Simulation summary

An F atom (bonded to Ga) of intact adsorbed GaF3 on clean Cu(111) surface (adsorption density 1.14 nm⁻²) was studied in r²SCAN ΔSCF on r²SCAN+rVV10 geometries (remark: not checked against measurements), where its F 1s binding energy shift relative to F bonded to Ga in gas-phase GaF3 (work function of the adsorbate-free surface added) equals -4.77 eV, its F 1s BE shift, initial-state part (adsorbate-free surface WF added, reference: F bonded to Ga in gas-phase GaF3) equals -2.19 eV and its F 1s BE shift due to final-state effects, referenced to F bound to Ga in GaF3 vapor (WF of the adsorbate-free surface added to the BE) equals -2.58 eV. crystalline Si3Ge (P-4m2) with 7.5×10²⁰ cm⁻³ of Be impurities at 2.08% Si-site occupancy (ordered alloy host, neutral dopants in a periodic supercell, site with 2 Si and 2 Ge neighbors, lattice fixed at undoped r2SCAN values, C2v site, without spin-orbit coupling) was studied in LAK on r²SCAN geometries (remark: not checked against measurements; another form is close in energy, and other methods may prefer it), where its free holes per dopant equals 2. Within r2SCAN meta-GGA, a free-standing 0.63 nm diameter [110] nanowire of Os2Al3 (I4/mmm) (10 atoms per repeat, as Al6Os4, 300 K, current along the wire) (remark: not checked against measurements; magnetic here, unlike the bulk, perhaps spuriously; functionals differ widely on its moments; another spin state competes) is found to have a conductance in the ballistic limit of 2.98 G₀, a conductance per unit cross-section in the ballistic limit of 0.741 ×10¹⁵ S/m², a ballistic conductance per area normalized to the bulk value of 1.33, a conductivity normalised by its bulk value at the same constant τ of 1.20 and a majority-spin ballistic conductance fraction G_maj/(G_maj + G_min) of 49 %. Within r²SCAN + T-matrix and Boltzmann transport, C on the N site (C_{N}) in β-trisilicon tetranitride (2c N site (threefold axis), q = +1, C off-site, no free-carrier scattering, 1×10²⁰ cm⁻³, direction-averaged) (remark: this method missed its lab check on dopants that give free carriers; the defect's scattering is probably a little low; this method makes the pure crystal's conductivity far too high) is found to have a defect contribution to the thermal resistivity at room temperature of 2.2 m K/kW. F-adsorbed Au(111) (θ = 4.6 F/nm², initially adsorbate-free surface) (surface area of 0.87 nm² per cell) was studied in r²SCAN+rVV10, where its average net Bader charge of F adatoms in fcc hollows, each bound to 3 Au equals -0.64 e and its mean F–Au bond distance for F adsorbed in an fcc hollow and coordinated to 3 Au equals 2.341 Å. A surface O atom (bonded to 2 Hf, and to C of the adsorbate; level with the adsorbate-free surface's top heavy atom) beside intact adsorbed HCOOH on clean (001) face of HfO2 in the monoclinic phase (adsorption density 0.95 nm⁻²) was studied in r²SCAN ΔSCF on r²SCAN+rVV10 geometries (remark: its lab check passed, but had no case like this; the surface is metastable, as it has a lower form; at best metastable, as a reacted form is lower; a bond of the surface opens), where its O 1s binding energy (referenced to the vacuum level of the adsorbate-free surface, calibrated to one measured line) equals 537.48 eV, its O 1s binding energy shift relative to the substrate peak equals 1.44 eV, its O 1s BE shift from the substrate line (initial-state part only) equals 0.67 eV and its O 1s XPS shift due to final-state effects, measured from the substrate's own peak equals 0.77 eV. Within r²SCAN+rVV10//rev-vdW-DF2, the reaction SiH3N(CH3)2* → N(CH3)2* + SiH3* on Ni-terminated δ-Ni2Si(100) (axes b < a < c) precovered with 5.7 CO per nm² (in-plane cell area 1.05 nm²) (remark: the same calculation in rev-vdW-DF2 missed its lab check on clean surfaces' barriers; the layer rearranges into a higher form than its reference, and a lower one may exist; an adsorbed state may be short-lived; it may split as it lands; only an estimate, as no saddle converged) is found to have an ETS − EIS, with the adsorbed reactant as initial state of 0.81 eV. Within rev-vdW-DF2, the band of the torsion of SH bonded to Mo (mixed with the Mo-S stretch of SH bonded to Mo; one mode per cell) at the reacting site after the step O-MoOCl3* + H2S → O-MoOCl2(SH)* + HCl (earlier: MoOCl4 binds at O-H and loses Cl as HCl) on low-cristobalite SiO2(101) (single-silanol coverage: 4.9 nm⁻²) (in-plane cell area of 1.6 nm²) (remark: not checked against measurements; the product may have lower forms; less sure, as it couples to atoms that were held) is found to have a per-cell infrared absorption intensity for light polarized normal to the surface of 0.1 km/mol.